DFT results

Within DFT-PBEsol, the neutral V_Si defect (next to 1 Fe, 6 Mn and 6 Si) in rhombohedral Fe1 Mn3 Si4 [No. 146] (calculated in a cell of 32 atoms) is found to have a DOS within ~0.4 eV of E_F of 0.874 states/eV per atom, a spin polarization ratio near the Fermi energy of -21.89 %, a total spin moment per cell of 11.37 μB and a maximum spin magnetic moment on a single atom of 1.258 μB.
Within DFT-HSE06, the neutral V_Cu defect (site 1 of 3) in monoclinic Ca1 Cu12 [No. 12] (calculated in a cell of 26 atoms) is found to have a DOS within ~0.4 eV of E_F of 0.234 states/eV per atom.
Within DFT-HSE06, the neutral v_P defect in orthorhombic Hf1 P1 V2 [No. 63] (calculated in a cell of 24 atoms) is found to have a DOS within ~0.4 eV of E_F of 0.428 states/eV per atom.
Within DFT-HSE06, a neutral H interstitial in TiTa5Pt2 [P-4m2] (32-atom cell) is found to have a DOS within ~0.4 eV of E_F of 0.617 states/eV per atom.
The Ag_Ta defect in rock-salt tantalum monocarbide (1/27 substitution) was studied in HSE03, where its DOS within ~0.4 eV of E_F equals 0.243 states/eV per atom.
A neutral Pt vacancy (site 1 of 4) in Ca2ScPt7P3 [I-4m2] (26-atom cell) was studied in OFR2, where its DOS within ~0.4 eV of E_F equals 0.352 states/eV per atom.
The Hf_Sc defect (site 1 of 2) in monoclinic Ca1 Sc4 Se5 [No. 12] (1/12 substitution) was studied in BEEF-vdW, where its DOS within ~0.4 eV of E_F equals 0.508 states/eV per atom.
Within r2SCAN+SOC, the C_N defect in tetragonal Ca4 N1 Sn2 [No. 141] (1/4 substitution) is found to have a DOS within ~0.4 eV of E_F of 0.435 states/eV per atom.
Within DFT-PBEsol, the neutral V_W defect (site 1 of 3) in orthorhombic Mo2 Ta1 W5 [No. 55] (calculated in a cell of 32 atoms) is found to have a DOS within ~0.4 eV of E_F of 0.557 states/eV per atom.
The neutral Mg_In defect (3-fold site) in monoclinic In4 La3 Mg2 [No. 12] (calculated in a cell of 36 atoms) was studied in DFT-PBEsol, where its DOS within ~0.4 eV of E_F equals 0.717 states/eV per atom.
A neutral Ba vacancy (next to 3 Ir and 3 Zn) in Ba4IrCuZn2 [P-6m2] (32-atom cell) was studied in optPBE-vdW, where its DOS within ~0.4 eV of E_F equals 0.704 states/eV per atom.
Within DFT-r2SCAN, tetragonal Ba1 Ca1 Ni2 Si2 [No. 99] is found to have a DOS within ~0.4 eV of E_F of 0.667 states/eV per atom.
Within DFT (LDA), the Pd_Cu defect in hexagonal Co2 Cu3 Ti3 [No. 189] (1/9 substitution) is found to have a DOS within ~0.4 eV of E_F of 0.725 states/eV per atom.
Within AM05, the neutral V_Rh defect in rhombohedral Al3 Ca2 Rh1 [No. 166] (calculated in a cell of 24 atoms) is found to have a DOS within ~0.4 eV of E_F of 0.531 states/eV per atom.
Co4V2Si3Ge [Amm2] was studied in DFT-r2SCAN, where its DOS within ~0.4 eV of E_F equals 0.804 states/eV per atom, its spin polarization ratio near the Fermi energy equals 12.69 %, its maximum spin magnetic moment on a single atom equals 2.107 μB and its mixing enthalpy with respect to I4/mmm Co2VSi2 and I4/mmm Co2VGe2 equals -4.135 meV/atom.
The Ga_Ni defect in L12 PtNi3 [No. 221] (1/24 substitution) was studied in DFT-r2SCAN, where its DOS within ~0.4 eV of E_F equals 1.094 states/eV per atom, its spin polarization ratio near the Fermi energy equals -70.68 % and its maximum spin magnetic moment on a single atom equals 0.919 μB.
The Sb_Ge defect in A15 V3Ge [No. 223] (1/8 substitution) was studied in HSE12s (remark: doubtful: the cell isn't fully relaxed), where its DOS within ~0.4 eV of E_F equals 0.811 states/eV per atom.
Within HSEsol, orthorhombic Co3 Fe2 Ir7 [No. 65] is found to have a DOS within ~0.4 eV of E_F of 0.539 states/eV per atom, a spin polarization ratio near the Fermi energy of 14.48 %, a maximum spin magnetic moment on a single atom of 3.539 μB and a mixing enthalpy with respect to Cmmm Fe5Ir7 and Cmmm Co5Ir7 of -58.45 meV/atom.
The Fe_Cu defect in NiAs-type SnCu (1/16 substitution) was studied in DFT-PBEsol, where its DOS within ~0.4 eV of E_F equals 0.379 states/eV per atom, its spin polarization ratio near the Fermi energy equals -13.56 %, its total spin moment per cell equals 1.028 μB and its maximum spin magnetic moment on a single atom equals 1.282 μB.
Within DFT-PBEsol, rhombohedral Al1 Co2 Ni1 [No. 160] is found to have a DOS within ~0.4 eV of E_F of 1.038 states/eV per atom, a spin polarization ratio near the Fermi energy of -41.81 % and a maximum spin magnetic moment on a single atom of 1.698 μB.
Within r2SCAN+SOC, the Sn_Ge defect in tetragonal Ge1 Ni1 Zr4 [No. 97] (1/4 substitution) is found to have a DOS within ~0.4 eV of E_F of 1.083 states/eV per atom.
Within DFT-HSE06, orthorhombic Hf2 Ir3 Ru3 Sc3 Zr1 [No. 44] is found to have a DOS within ~0.4 eV of E_F of 0.174 states/eV per atom and a mixing enthalpy with respect to F-43m ScZrRuIr and F-43m ScHfRuIr of 0.545 meV/atom.
A neutral Al-on-La antisite in La2Ag3GaAl4 [P-4m2] (30-atom cell) was studied in DFT (LDA), where its DOS within ~0.4 eV of E_F equals 0.466 states/eV per atom.
Within DFT-PBEsol, V substituting for Mn in MnB [I41/amd] (1 in 16) is found to have a DOS within ~0.4 eV of E_F of 0.742 states/eV per atom, a spin polarization ratio near the Fermi energy of 25.97 %, a total spin moment per cell of 20.7 μB and a maximum spin magnetic moment on a single atom of 1.558 μB.